AM05 predicts that tetragonal Al1 Au1 Ca1 Si2 (I-4m2) has a calculated electronic band gap of 0.00 eV.
mBEEF predicts that tetragonal ordered CuIn0.5Al0.5S2 (I-42m) (under uniaxial strain of -1.5% in the [001] direction) has a strain energy per atom of 1.153 meV per atom and a σ (uniaxial, tension positive) of -0.835 GPa.
MACE-MPA-0 (machine-learned potential) gives rhombohedral Br6 K2 La1 Rb1 (R3) (remark: without LO-TO splitting) an ω_max(Γ) of 148 cm⁻¹.
BEEF-vdW gives monoclinic O7 P2 Sr2 (C2/m) a formation energy from the elements of -2.82 eV per atom.